Computed values

| formula | symmetry | case | theory | remark | result | observed |
|---|---|---|---|---|---|---|
| AlCu7 | Fm-3m | neutral Al on the Cu site (next to 2 Al and 10 Cu), supercell size: 32 atoms, chemical potential limit: Cu-rich | LDA | doubtful: it includes the strain energy of another functional's geometry | formation energy E_f 0.25 eV | - |
| BeCd3S4 (100) surface | I-42m | 5.6 Å thin film | HSEsol | - | calculated smallest direct gap 1.330 eV | - |
| NbP4 | C2/c | - | PBEsol+DMFT | - | largest lasting magnetic moment of any d shell in the paramagnetic regime 0.241 Bohr magnetons; maximum instantaneous local moment of a d shell 1.760 Bohr magnetons; QP mass enhancement 1.180 | - |
| La8Sb3SnTe4 | R-3m | - | r2SCAN | - | cell parameter a 9.252 angstrom; cell parameter along the c axis 22.66 angstrom | - |
| GaMn2W | P4/mmm | - | PBEsol | - | cell parameter a 2.975 angstrom; cell parameter along the c axis 5.656 angstrom; density ρ 12.06 g/cm³; average nearest-neighbour interatomic distance 2.534 angstrom; min. internuclear distance 2.533 angstrom | - |
| CdAt2 | P-3m1 | sheet, 1 layer | r2SCAN+D3(BJ) | - | EA 3.69 eV | - |
| AgBaMg | I4/mmm | neutral Mg self-interstitial, 30-atom supercell, elemental reference states | r2SCAN | - | formation energy E_f 1.10 eV | - |
| Al5Co | I4/mcm | Co-site Cu, 1/4 substitution | PBEsol | - | density of electronic states g(E) within roughly 0.4 eV on either side of the Fermi level 0.325 states/eV per atom | - |
| Ti4FeZn | P4/mmm | (110) surface, 6.2 Å film | PBEsol | - | density of electronic states g(E) within roughly 0.2 eV on either side of the Fermi level 1.198 states/eV per atom; electron spin polarization in an energy window around E_F 25.05 %; maximum site-projected spin moment 0.644 Bohr magnetons | - |
| Y2Ni2Te | P-6m2 | (11-20) surface, 6.0 Å film | LDA | doubtful: it includes the strain energy of another functional's geometry | surface energy per unit area 1.37 J/m² | - |
| rutile nickel fluoride | P4_2/mnm | Ni-site Sb, 1/8 substitution | HSE06 | - | calculated largest gap near E_F 3.537 eV; M_tot per cell 3 Bohr magnetons; maximum site-projected spin moment 1.806 Bohr magnetons | undoped NiF2 (P42/mnm): band gap = 9.0 eV |
| CaCoRuSi2 | I-4m2 | - | AM05 | - | density of electronic states g(E) within roughly 0.4 eV on either side of the Fermi level 0.507 states/eV per atom | - |
| Co2PtTi | P4/mmm | - | PBEsol+DMFT | - | largest lasting magnetic moment of any d shell in the paramagnetic regime 0.322 Bohr magnetons; maximum instantaneous local moment of a d shell 1.595 Bohr magnetons | - |
| Nd2CuZn4Ga3 | P-4m2 | - | PBEsol | - | cell parameter a 4.175 angstrom; cell parameter along the c axis 10.35 angstrom; density ρ 7.571 g/cm³; average nearest-neighbour interatomic distance 2.608 angstrom; avg. distance from Nd to its 16 NNs 3.259 angstrom | - |
| CuIn | I4/m | neutral In interstitial, 24-atom cell | LDA | - | density of electronic states g(E) within roughly 0.4 eV on either side of the Fermi level 0.361 states/eV per atom | - |
| thortveitite-type Sc2Ge2O7 | C2/m | - | r2SCAN | - | calculated largest gap near E_F 5.021 eV; calculated energy gap between occupied and unoccupied states 5.021 eV | - |